DFT results

Crystal & Symmetry & Functional & Remark & Energy of mixing from MgSiAs2 and ZnSiAs2 in the Pna21 structure [meV/atom] \\
\hline
MgZnSi2As4 & Pc & B1WC & doubtful: it includes the strain energy of another functional's geometry & 9.435 \\